Simulation summary

When substitutional Y on the Sr site (8-fold site) in SrHfO3 [Cmcm] (1 of 8 replaced) is calculated with HSE, the calculated gap between the highest occupied and lowest unoccupied levels is 0.000 eV.

We ran rVV10 on In4Ga12AsSe15 [P1] and found that its calculated gap between the highest occupied and lowest unoccupied levels is 0.000 eV.

When BaCoS2O8 [C2/m] is calculated with GGA-PBEsol, the calculated gap between the highest occupied and lowest unoccupied levels is 0.172 eV.

We ran rev-vdW-DF2 on Hf3TiSe8 [P-3m1] and found that its calculated gap between the highest occupied and lowest unoccupied levels is 0.051 eV.

When substitutional Sn on the P site (site 4 of 4) in InAl2BP4 [Pm] (1 of 16 replaced) is calculated with HSE, the calculated gap between the highest occupied and lowest unoccupied levels is 0.000 eV.

When Bi6O3GeS5 [Cm] (large pair separation) is calculated with rVV10 (remark: doubtful: the moment doesn't fit the electron count, so bands are partly filled on this k-mesh), the calculated gap between the highest occupied and lowest unoccupied levels is 0.000 eV.

When substitutional Bi on the Se site (next to 1 Cd, 2 Hg and 1 Zn) in Cd2HgZn3Se6 [Cm] (1 of 18 replaced) is calculated with vdW-DF, the calculated gap between the highest occupied and lowest unoccupied levels is 0.000 eV.

We ran HSE on a neutral P vacancy (site 1 of 4) in In6GaP7 [Imm2] (cell size N_atoms = 28) and found that its calculated gap between the highest occupied and lowest unoccupied levels is 0.000 eV.